Calculated properties

Q: What does SevenNet-l3i5 (machine-learned potential) give for ordered Si0.5Sn0.5 (Fmmm) ((010) biaxial strain, ε = -0.8%)?
A: The volume is 28.6 Å³ per atom.

Q: What does DFT (PBEsol) give for Nb5Fe (P4/mmm) (+1.6% biaxial strain in the (001) plane)?
A: The volume is 16.6 Å³ per atom.

Task: estimate the DFT (r2SCAN) result for Ge5Si (I-4m2).
Answer: volume 22.3 Å³ per atom

Q: What does MACE-MPA-0 (machine-learned potential) give for In3Ga2P3Bi2 (R3m)?
A: The volume is 28.6 Å³ per atom.

Task: estimate the DFT (r2SCAN) result for ordered Ge0.2Si0.8 (Imm2).
Answer: volume 20.6 Å³ per atom

Q: What does MACE-MPA-0 (machine-learned potential) give for Sc2NO (C2/m)?
A: The volume is 11.3 Å³ per atom.

Task: estimate the rVV10 result for arsenic trifluoride (Pna2_1) (P = 4.5 GPa).
Answer: volume 12.9 Å³ per atom

Q: What does optB88-vdW give for Zr6PtSi2 (P-62m)?
A: The volume is 20.0 Å³ per atom.